1. CuAu-I Ga0.5Al0.5As, Zn-on-Al substitution, ordered alloy, at the chemical-potential limit that minimizes the defect formation energy, μ_Zn = -0.22 eV and μ_Al = -1.03 eV referenced to the elements: r²SCAN with HSE06 band edges + a hydrogenic model with r²SCAN's band mass (remark: not checked against measurements) formation energy with Fermi level at valence band top (charge 0) 0.78 eV
2. gaseous MoO2I⁺, singlet, cation of: iododioxomolybdenum: ωB97X-D3(BJ) Mo-O distance (center to ligand) 1.639 Å, Mo-I distance 2.503 Å, smallest I-Mo-O angle 108 degrees, largest I-Mo-O angle 109 degrees, O-Mo-O angle 106 degrees
3. L12 AlPt3, geometry optimized at the r²SCAN level: PBEsol + Boltzmann transport with a constant mean free path (remark: the same calculation in r2SCAN missed its lab check; the lattice has imaginary phonons at 295 K in one or more functionals) ordinary weak-field Hall coefficient at 295 K (negative if electron-like) 1.94 ×10⁻¹⁰ m³/C
4. short-circuited TaN(111)/Zn0.67Mg0.33O(0001)/TaN(111) capacitor with a wurtzite film and Ta-terminated electrodes, film thickness 8 cation layers, ordered zigzag chains of the minor cation, B1-TaN constrained to the film's in-plane lattice, one domain: r²SCAN+rVV10 (remark: not checked against measurements; an interface reacted; carriers spilled into the film in r2SCAN+rVV10, so barriers and fields reflect a pinned band edge, not the interface) out-of-plane zero-field polarization of the structure in the film's middle (counted from the layered hexagonal structure) 81.2 μC/cm², electric displacement field in the film's middle 80.2 μC/cm²
5. Si0.5Ge0.5(100)-(2×1), with one H on each dimer atom, reaction Si-H* + ZrCl4 → Si-ZrCl3* + HCl (ligand exchange on a hydrogen-ended surface), 1.22 nm² cell: ωB97M-V//r²SCAN+rVV10 with a CCSD(T) cluster correction (remark: not checked against measurements; one random arrangement of the alloy) adsorption energy before reaction (negative if bound) -0.61 eV, reaction energy (from the separated reactants to the separated products) 1.25 eV, reaction energy (from the separated reactants to the adsorbed products, before desorption) 0.91 eV, desorption energy of the gaseous product 0.35 eV
6. homogeneous gas-phase silylation step BCl3 + SiHCl3 → BCl2SiCl3 + HCl: PW6B95-D3(BJ)//ωB97X-D3(BJ) (remark: not checked against measurements) reaction enthalpy at 298 K 88.3 kJ/mol
7. the gas-phase dissociation CFBr3 → CBr3 + F: PBE0-D3(BJ)//ωB97X-D3(BJ) (remark: not checked against measurements) bond dissociation energy at 0 K 4.27 eV
8. OH-terminated a-Al2O3 (7.2 groups/nm²) following O–H* + Ru(C5H4C2H5)2(g) → O–Ru(C5H4C2H5)* + C5H5C2H5(g), reaction Ru(EtCp)* + H2 → RuH(EtCp)* + H* (with that H on an atom that held the fragment), A = 1.11 nm², P = 10 Pa: transition-state theory on rev-vdW-DF2//r²SCAN+rVV10 (remark: not checked against measurements; one patch of a glass that a learned potential made; the adsorbed molecule has a nearly broken bond; the slab has a lower form) Arrhenius activation energy of the reaction from the adsorbed state (250 °C) 0.72 eV, log10 of the rate constant of the reaction from the adsorbed state in s⁻¹ (250 °C) 6.1, log10 of the forward rate per site in s⁻¹, ignoring the reverse reaction (250 °C) -3.9
9. vacancy-compensated In-doped Hf0.5Zr0.5O2 (monoclinic, P21/c) with 12.5% In on cation sites and 3.12% vacancies on O sites, fully relaxed Hf14Zr14In4O62 supercell, one special quasi-random structure: r²SCAN+rVV10 (remark: not checked against measurements) Hill bulk modulus 197 GPa, Hill shear modulus 89 GPa
10. copper (Cu) (No. 225), Al-Mn pair (Al on Cu's site and Mn on Cu's site), 108-site supercell, pair separation 2.65 Å, lattice-site separation 2.53 Å, 4 common host neighbors: DFT (r2SCAN) change in the relaxation volume on pairing 0.0 Å³, largest displacement of a host atom 0.05 Å, Bader charge of Al 1.67 e, shortest Al-Cu distance 2.49 Å, displacement of Al off the lattice site 0.07 Å, Bader charge of Mn 0.62 e
11. reaction Ru(Me-amd)2(CO)2(g) + 4 HCOOH(g) → Ru(s) + 4 HCN(g) + 10 CO(g) + 11 H2(g), Me-amd: N,N'-dimethylacetamidinate: RPBE//rev-vdW-DF2 (remark: this method missed its lab check, putting depositions too far uphill) electronic reaction energy 16.20 eV, reaction free energy with each gas at 1 bar (200 °C) -0.08 eV, reaction free energy with each gas at 1 bar (300 °C) -2.83 eV, reaction free energy with each gas at 1 bar (400 °C) -5.59 eV
12. a-In-Zn-O (cation ratio In:Zn = 1:3), O atom (bonded to 4 Zn; 3.96 Å from the defect) at an O vacancy (charge 0; the missing O was bonded to 1 In and 3 Zn; nearest metals Zn at 1.6 Å, Zn at 1.8 Å, In at 1.9 Å, Zn at 3.1 Å and Zn at 3.2 Å): LAK on r²SCAN geometries (remark: such values missed their lab check; a learned potential made the glass; it may ionize in a larger cell) quadrupole coupling C_Q of ¹⁷O 2.00 MHz
13. brookite TiO2 with 4 Te for Ti in 8 formula units, one quasi-random cell, stress-free: DFT-LDA (remark: the same calculation in r2SCAN+rVV10 missed its lab check; functionals give different forms of the rutile cell; these methods wrongly put other TiO2 phases below rutile; the brookite cell's phonons weren't tested) energy relative to the rutile phase -138.7 meV per formula unit
14. bare Pt(111), reaction [C2H3O2]* + HfCl4 → Cl* + [C2H3O2]HfCl3* at a full inhibitor layer of acetic acid (bound by AcOH → C2H3O2* + ½ H2; 7.2 per nm²), 1.67 nm² cell: optB88-vdW//r²SCAN+rVV10 (remark: not checked against measurements; includes a rearrangement of the surface) reaction energy (from the separated reactants to the adsorbed products) -1.56 eV
15. gaseous Hf(GeH3)Cl3⁻, doublet, anion of: trichloro(germyl)hafnium: ωB97X-D3(BJ) Hirshfeld charge on the Hf atom 0.33 e, Hirshfeld charge on the germyl ligand -0.41 e, least positive Hirshfeld charge on one Cl atom -0.33 e, most positive Hirshfeld charge on one Cl atom -0.30 e, Hirshfeld spin population on the Hf atom 0.81, Hirshfeld spin population on the germyl ligand 0.08
16. Si(100)-(2×1), with one H on each dimer atom, bis(ethylcyclopentadienyl)ruthenium adsorbed on a full inhibitor layer of butylphosphonic acid (bound by BuPO3H2 + H* → PC4H10O3* + H2; 5.1 per nm²), 1.18 nm² cell: transition-state theory on HSE06-D3(BJ)//r²SCAN+rVV10 (remark: not checked against measurements; with estimated vibrations) log10 of the rate constant of molecular desorption in s⁻¹ (150 °C) 12.3
17. amorphous In-Ga-Zn-O (In:Ga:Zn = 1:1:2), In atom (bonded to 6 O at 2.11 to 2.32 Å), sample 4, generated by quenching, no defect introduced: r²SCAN with semicore states (remark: such values missed their lab check, which had only other elements; a learned potential made the glass) quadrupole coupling C_Q of ¹¹⁵In 195 MHz
18. aqueous conversion of [Ce(NO3)(OH)(H2O)6]⁺ (distorted tricapped trigonal prismatic, doublet, ligand bound by 2 O) to [Ce(NO3)(OH)(H2O)5]⁺ (dodecahedral, doublet, ligand bound by 2 O), balanced by liquid water; ligand, in any protonation state: nitrate: PBE0-D3(BJ)/SMD//B3LYP-D4 with no outer waters (remark: not checked against measurements) standard Gibbs energy change at 25 °C 3.4 kJ/mol
19. beta-gallia, B interstitial, ground-state configuration along the migration path: DFT (r2SCAN) (remark: a rival form or path lies close; not checked against measurements) lowest principal value of the elastic dipole (positive if it expands the crystal) (charge +3, Fermi level at the valence band top) 3.4 eV, middle principal value of the elastic dipole (positive if it expands the crystal) (charge +3, Fermi level at the valence band top) 12.7 eV, highest principal value of the elastic dipole (positive if it expands the crystal) (charge +3, Fermi level at the valence band top) 14.8 eV
20. tetragonal barium titanium oxide (No. 99), Si-on-O substitution, at the 1b Wyckoff position with 2 Ti nearest neighbours, average distance 2.05 Å: DFT (r2SCAN) (remark: the perfect host is probably unstable at 0 K) Bader charge of the Si atom (defect charge +4) 2.51 e, Bader charge of the Si atom (defect charge +2) 1.11 e
21. a free-standing (001) film of 6 cation layers cut from tetragonal (P42/nmc) HfO2, indexed on a 3.6 × 3.6 × 5.2 Å cell, with 4 H2O taken up on each face per 25 Å² cell: HSE06 on r²SCAN+rVV10 geometries (remark: the same calculation in r2SCAN+rVV10 missed its lab check; the film left that phase as it relaxed, and what it became depends on the search) energy change from the bare film (per H2O taken up, negative if favorable) -0.931 eV
22. hydrogenated amorphous silicon carbon nitride (SiCN:H) with 39 at.% H (model composition Si36N22C28H54), reaction Si-H + HF → Si-F + H2 of one molecule with one Si-H bond, cleavage of one 1.49 Å bond chosen for a low-lying transition state, between an attacked Si bonded to 1 H, 2 N and 1 C and a leaving H bonded to 1 Si: r²SCAN+rVV10 (remark: not checked against measurements; the glass is a bond-switching model) energy of the molecule beside the bond before it reacts (relative to the free gas and the empty glass) -0.41 eV
23. zinc- and hafnium-codoped wurtzite GaN, with 8.33% and 8.33% of cation sites occupied, respectively, cell and ions relaxed to zero stress, one Ga40Zn4Hf4N48 SQS cell, single ferroelectric domain: DFT (PBEsol) (remark: not checked against measurements) piezoelectric constant e33 1.15 C/m², piezoelectric constant e31 -0.50 C/m², piezoelectric constant e15 -0.28 C/m², piezoelectric constant e31,f of a clamped film -0.87 C/m²
24. boron nitride (BN) (No. 186), inclusion of four cubically stacked layers on (0001), two-interface total: PBEsol on r²SCAN geometries step in an electron's potential energy across the fault (going towards the cation face) -0.172 eV
25. a-InGaZnO4 model prepared by cooling at 270 K/ps, In atom (with a share of the trapped electrons; neighbours O at 2.08, 2.14, 2.26, 2.31 and 2.51 Å; nearest metal Zn at 2.89 Å; 1.88 Å from the defect) at an O vacancy (charge 0; the missing O was bonded to 2 In and 2 Zn; nearest metals Zn at 1.5 Å, Zn at 1.9 Å, In at 1.9 Å, In at 2.4 Å and Ga at 3.5 Å): DFT (r2SCAN) (remark: not checked against measurements; a learned potential made the glass; with the core hole its sign may differ) initial-state In 1s binding-energy shift (relative to its element's mean in the defect-free film) 0.07 eV, initial-state In 1s binding-energy shift (relative to the same atom without the defect) 0.44 eV
26. ZrF4 (β polymorph), (-111) surface, ligand transfer F* + HCl → Cl* + HF, which hands Cl to a top Zr atom (originally bonded to 6 F), 1.80 nm² supercell: rev-vdW-DF2//r²SCAN+rVV10 (remark: r2SCAN+rVV10 missed its lab check on barriers) activation barrier (from the adsorbed state) 0.55 eV, transition-state energy (relative to the separated reactants) 0.23 eV, reverse barrier (from the adsorbed products) 0.07 eV, overall barrier (largest rise from any state to a later one, desorption included) 0.62 eV
27. aqueous cleavage of the B-O bond of [BF3-OH]⁻ by HF with H3O⁺, 3 more waters included explicitly, 1 mol dm⁻³ etchant with its components already associated, proceeds directly with no adduct: DLPNO-CCSD(T)/CBS//B3LYP-D4 plus ωB97M-V/SMD solvation (remark: this method missed its lab check) Gibbs energy of the reactant complex relative to the separated reactants (25 °C) 2.5 kJ/mol, Gibbs energy of the transition state relative to the separated reactants (B-F forms, B-O breaks and H transfer, 25 °C) 67.5 kJ/mol, Gibbs energy of the product complex relative to the separated reactants (25 °C) -30.3 kJ/mol
28. a-In-Ga-O (cation ratio In:Ga = 3:1), In atom (bonded to 6 O at 2.08 to 2.32 Å), sample 4, generated by quenching, no defect introduced: DFT (r2SCAN) (remark: such values missed their lab check, which had only other elements; a learned potential made the glass) quadrupole coupling C_Q of ¹¹⁵In -160 MHz, field-gradient asymmetry η 0.39
29. the gas-phase dissociative ionization e⁻ + Pt(CO)2(PH3) → Pt(CO)2⁺ + PH3 + 2 e⁻: r²SCAN-D4//ωB97X-D3(BJ) (remark: not checked against measurements) thermochemical threshold energy at 0 K 10.34 eV
30. H3O⁺-assisted hydrolysis of GaCl2(H2O)–SbH2 (a cluster mimicking GaSb) at the Ga–Sb bond in water, hydrolysis in 1 M etchant with 3 extra explicit solvent waters: ωB97M-V/SMD//B3LYP-D4 (remark: this method missed its lab check; the metal has fewer neighbors than in many solids, so may react far more easily than its film; the metal may hold too few waters; ωB97M-V's barriers on metals are below measured ones) Gibbs energy barrier at 25 °C (largest rise from the reactants or any minimum reached first) 90.8 kJ/mol, log10 of the Eyring rate per bond in s⁻¹ (25 °C, 1 mol/L of etchant) -3.1
31. unsupported 12-cation-layer ZrO2 (100) slab cleaved from the antipolar Pbca phase, pristine surface, indexed using lattice parameters 10.1, 5.3 and 5.1 Å: r²SCAN+rVV10 (remark: not checked against measurements) surface stress along the cell's 5.08 Å edge (positive if tensile) -2.45 N/m, surface stress perpendicular to the cell's 5.08 Å edge (positive if tensile) 0.55 N/m, magnitude of the shear surface stress along the cell's 5.08 Å edge 0.00 N/m
32. AlN:Ca,Si (8.33 and 8.33 cat%, respectively), layered hexagonal structure with the layers fixed flat, +2% biaxial strain relative to the wurtzite phase's (0001) plane, one Al40Ca4Si4N48 SQS cell: r²SCAN+rVV10 volume per cation site 19.37 Å³, c/a ratio 1.361, mean in-plane stress (positive if tensile) -20.4 GPa